r2SCAN+rVV10 gives PbCu<sub>2</sub>CdTe<sub>3</sub>S (#8) a bulk elastic modulus of 52 GPa.

HSE predicts that BaGa<sub>4</sub>O<sub>7</sub> (#15) has a calculated E<sub>gap</sub> of 4.25 eV.